## cubic platinum (Pt) in Fm-3m, pure shear stress on the (110) plane in the [1-10] direction
r2SCAN results
remark: a lower, probably false magnetic state was set aside
shear modulus (at small strain): 43 GPa

## hexagonal tungsten carbide (WC) in P-6m2, WC-type, (0001)[2-1-10] shear, other stress components relaxed
r2SCAN results
shear modulus (at small strain): 318 GPa

## hexagonal germanium nitride (Ge3N4) in P63/m, β-Si3N4 type, pure shear stress on the (01-10) plane in the [0001] direction
r2SCAN results
shear modulus (at small strain): 72 GPa